Computed values

When Sn5Ge6Si3 [R3m] is calculated with GFN1-xTB (tight binding), the lowest optical phonon at the zone centre (negative if imaginary) is 20.06 cm⁻¹.
When HfSn<sub>3</sub>O<sub>8</sub> [I-42m] (pressure: 10 GPa) is calculated with PBEsol, the volume is 11 Å³ per atom.